Sc6Hf4C8Bi (#11), He at an interstitial site by r2SCAN -> He–host binding energy for a single guest atom -0.37 eV, ΔV_rel(He_i) 15.8 Å³, change in total cell magnetisation on addition of one helium atom 0.00 μ_B
Na3GaO3 (#14), (10-1)-oriented surface by r2SCAN -> specific surface energy 0.67 J/m2
AlV3O9 (#188) by r²SCAN+U -> cell volume per atom 16.4 A^3/atom
RbSc3Th2Se6 (#164) by r2SCAN -> crystallographic density Dx 6.55 g/cm3, energy above the convex hull of competing phases 39 meV/atom, atomisation energy per atom 5.11 eV per atom, DOS(EF) 0.45 per eV per atom